Computed values

* ZrTiSe4 (P2/m), biaxially strained by -1% in the (100) plane: PBE+D3(BJ) maximum first-shell bond length around selenium 2.657 Å, out-of-plane strain ε⊥ for the (100) orientation 0.525 %
* Cu6SeS5 (Cm), biaxially strained by -2.4% in the (010) plane: DFT (r2SCAN) maximum first-shell bond length around selenium 2.349 Å, out-of-plane strain ε⊥ for the (010) orientation 2.231 %
* bismuth selenide (Bi2Se3) (Pnma), biaxially strained by -1.6% in the (010) plane: PBE+D3(BJ) maximum first-shell bond length around selenium 3.097 Å, out-of-plane strain ε⊥ for the (010) orientation 1.215 %
* In4Se3S (Cm), biaxially strained by +3% in the (100) plane: PBE+D3(BJ) maximum first-shell bond length around selenium 2.697 Å, out-of-plane strain ε⊥ for the (100) orientation -2.580 %
* Pb7Bi4Se13 (C2/m), -0.5% uniaxial strain along [100]: DFT (PBEsol) maximum first-shell bond length around selenium 3.615 Å, average strain perpendicular to the loading direction 0.177 %
* W3MoS4Se4 (Pm), uniaxially strained by +1.5% along [010]: PBE+D3(BJ) maximum first-shell bond length around selenium 2.545 Å, average strain perpendicular to the loading direction -0.261 %
* NbWS3Se (C2/m), +0.75% biaxial strain in the (100) plane: PBE+D3(BJ) maximum first-shell bond length around selenium 2.578 Å, out-of-plane strain ε⊥ for the (100) orientation -0.183 %
* Cr2SeTe (Pmn21), +1.6% uniaxial strain along [100]: DFT (PBEsol) maximum first-shell bond length around selenium 2.609 Å, average strain perpendicular to the loading direction -0.697 %
* GeSb2Se2Te2 (Imm2), at 0.5 GPa: DFT (r2SCAN) maximum first-shell bond length around selenium 3.055 Å, volumetric strain -1.438 %
* CdZnSeTe (Pmm2), biaxially strained by +1% in the (001) plane: DFT-LDA maximum first-shell bond length around selenium 2.611 Å, out-of-plane strain ε⊥ for the (001) orientation -1.303 %
* BiSbSeTe2 (Cm), biaxially strained by -1.5% in the (001) plane: PBE+D3(BJ) maximum first-shell bond length around selenium 3.091 Å, out-of-plane strain ε⊥ for the (001) orientation 1.355 %
* enargite-type copper selenophosphate, biaxially strained by -0.5% in the (100) plane: DFT (r2SCAN) maximum first-shell bond length around selenium 2.437 Å, out-of-plane strain ε⊥ for the (100) orientation 0.430 %
* InGaSSe (Pm), uniaxially strained by +0.75% along [100]: PBE+D3(BJ) maximum first-shell bond length around selenium 2.625 Å, average strain perpendicular to the loading direction -0.187 %
* manganese selenide (MnSe) (Cmc21), uniaxially strained by +2% along [010]: DFT (PBEsol) maximum first-shell bond length around selenium 2.475 Å, average strain perpendicular to the loading direction -0.720 %
* In4SeS3 (P1), biaxially strained by +0.75% in the (001) plane: r²SCAN+D3(BJ) maximum first-shell bond length around selenium 2.689 Å, out-of-plane strain ε⊥ for the (001) orientation -0.260 %
* Al4Se3Te3 (P2/m), biaxially strained by -1% in the (001) plane: PBE+D3(BJ) maximum first-shell bond length around selenium 2.827 Å, out-of-plane strain ε⊥ for the (001) orientation 0.572 %
* BiSb3Se2Te4 (Imm2): DFT (r2SCAN) maximum first-shell bond length around selenium 3.197 Å
* Cd3SeTe2 (Imm2), under an applied pressure of 2 GPa: DFT (PBEsol) maximum first-shell bond length around selenium 2.625 Å, volumetric strain -3.928 %
* TeSe5 (P1), -3% uniaxial strain along [001]: DFT (PBEsol) maximum first-shell bond length around selenium 2.645 Å, average strain perpendicular to the loading direction 1.302 %
* alpha-Bi2SeO5, biaxially strained by +1.6% in the (001) plane: PBE+D3(BJ) maximum first-shell bond length around selenium 1.750 Å, out-of-plane strain ε⊥ for the (001) orientation -0.823 %
* In3Ga3S2Se4 (Cm), biaxially strained by -0.75% in the (001) plane: PBE+D3(BJ) maximum first-shell bond length around selenium 2.627 Å, out-of-plane strain ε⊥ for the (001) orientation 0.341 %
* PdNb2S3Se3 (Cm), uniaxially strained by -1.6% along [010]: PBE+D3(BJ) maximum first-shell bond length around selenium 2.745 Å, average strain perpendicular to the loading direction 0.312 %
* Mo3WSe8 (Pmm2), biaxially strained by +1.5% in the (010) plane: PBE+D3(BJ) maximum first-shell bond length around selenium 2.542 Å, out-of-plane strain ε⊥ for the (010) orientation -0.586 %
* TaSnSe4 (P2/m), uniaxially strained by +4.5% along [001]: PBE+D3(BJ) maximum first-shell bond length around selenium 2.870 Å, average strain perpendicular to the loading direction -1.345 %